According to HISS, NbAuLi [No. 67] (using the NbAuAg cell parameters) has a DOS within ~0.2 eV of E_F of 0.307 states/eV per atom.

According to DFT (PBEsol), Ge3Si2C [I-4m2] (at 5 GPa) has a DOS within ~0.2 eV of E_F of 0.054 states/eV per atom.

At the HSE06 hybrid DFT level, Sc4AuCu3 [No. 123] shows a DOS within ~0.2 eV of E_F of 0.560 states/eV per atom.

According to optB88-vdW, La3AlO [No. 221] (applied [110]–[001] shear of +3.38%) has a DOS within ~0.2 eV of E_F of 0.530 states/eV per atom, a strain energy E_s of 3.100 meV per atom and a shear stress component of 1.132 GPa.

At the TASK level, NbTi3Sb2P2 [No. 156] shows a DOS within ~0.2 eV of E_F of 0.386 states/eV per atom.

At the r2SCAN+SOC level, Ti2MoNbC4 [No. 99] shows a DOS within ~0.2 eV of E_F of 0.346 states/eV per atom.

At the HSE06 hybrid DFT level, EuGe2-type BaSi2 (under biaxial strain of -1.5% in the (11-20) plane) shows a DOS within ~0.2 eV of E_F of 0.242 states/eV per atom.

At the MN12-L level, NbRh2Al [No. 123] (using the MoRh2Al cell parameters) shows a DOS within ~0.2 eV of E_F of 0.481 states/eV per atom and an average Fermi velocity of 6.451 10⁵ m/s.

At the HISS level, TiCoIrAl [No. 47] shows a DOS within ~0.2 eV of E_F of 0.178 states/eV per atom, a spin polarization ratio near the Fermi energy of 83.74 % and a largest local spin magnetic moment μ_spin of 1.672 μB.

According to SCAN, Sn2Si2CGe3 [No. 38] (-4.5% strain along [001], no Poisson relaxation) (remark: doubtful: the k-mesh, or the interpolation on it, may be too coarse) has a DOS within ~0.2 eV of E_F of 0.124 states/eV per atom.

At the optB88-vdW level, Hf2RuCu [Fm-3m] (-0.8% uniaxial strain along [110]) shows a DOS within ~0.2 eV of E_F of 0.757 states/eV per atom and an average Fermi velocity of 3.744 10⁵ m/s.

According to HSE06 hybrid DFT, Cs2KAuF6 [No. 225] (using the Cs2KCuF6 cell parameters) (remark: doubtful: a missing or small moment may come from starting with too little spin, or none) has a DOS within ~0.2 eV of E_F of 0.998 states/eV per atom.

According to DFT (PBEsol), LaB2C2 [No. 140] (using the YB2C2 cell parameters) has a DOS within ~0.2 eV of E_F of 0.172 states/eV per atom.

According to OFR2, TiMn2Ga [No. 225] (remark: doubtful) has a DOS within ~0.2 eV of E_F of 0.450 states/eV per atom, an average Fermi velocity of 2.065 10⁵ m/s, a spin polarization ratio near the Fermi energy of -81.12 % and a largest local spin magnetic moment μ_spin of 1.912 μB.

According to vdW-DF3-opt1, Ge4AsP3 [No. 107] (under 9 GPa) has a DOS within ~0.2 eV of E_F of 0.209 states/eV per atom.

At the HSE06 hybrid DFT level, TiV2Mo [No. 216] shows a DOS within ~0.2 eV of E_F of 1.340 states/eV per atom and an average Fermi velocity of 4.569 10⁵ m/s.

At the r2SCAN meta-GGA level, Zr2RhNiCu2Al2 [P-4m2] shows a DOS within ~0.2 eV of E_F of 0.591 states/eV per atom.

At the DFT (PBEsol) level, Al4AsS3 [I4/mmm] (+3.6% uniaxial strain along [001], other dimensions held) shows a DOS within ~0.2 eV of E_F of 0.326 states/eV per atom, a strain energy E_s of 9.240 meV per atom and a uniaxial stress (+ tensile, − compressive) of 4.457 GPa.

According to r2SCAN meta-GGA, WIr2Ga [No. 123] has a DOS within ~0.2 eV of E_F of 0.319 states/eV per atom, an average Fermi velocity of 7.221 10⁵ m/s, an unscreened plasma energy averaged over polarisation directions of 6.141 eV, a Drude plasma frequency for light polarized in the basal plane of 6.006 eV, an intraband plasma energy for polarisation parallel to the c axis of 6.404 eV and a product of resistivity and electron mean free path, averaged over directions of 11.59 10⁻¹⁶ Ω m².

According to DFT (PBEsol), Fe3GaAl2 [No. 123] (under biaxial strain of -3.6% in the (001) plane) has a DOS within ~0.2 eV of E_F of 1.090 states/eV per atom, a spin polarization ratio near the Fermi energy of -72.10 %, a largest local spin magnetic moment μ_spin of 0.794 μB, a strain energy E_s of 25.14 meV per atom and a mean in-plane stress σ_∥ (positive = tensile) of -9.835 GPa.

According to revTPSS, HfMgAl2 [P4/mmm] has a DOS within ~0.2 eV of E_F of 0.302 states/eV per atom and an average Fermi velocity of 7.165 10⁵ m/s.

According to r2SCAN+rVV10, Zr2VFe3 [No. 166] (under 12 GPa) (remark: doubtful) has a DOS within ~0.2 eV of E_F of 0.720 states/eV per atom, a spin polarization ratio near the Fermi energy of 21.50 % and a largest local spin magnetic moment μ_spin of 2.050 μB.

At the OFR2 level, In7Sn2 [No. 162] ((11-20) plane strained biaxially by +1.6%, remaining dimensions unchanged) (remark: doubtful) shows a DOS within ~0.2 eV of E_F of 0.456 states/eV per atom.

According to HSE06+D3(BJ), 1T-NbTe2 has a DOS within ~0.2 eV of E_F of 0.495 states/eV per atom and an average Fermi velocity of 5.871 10⁵ m/s.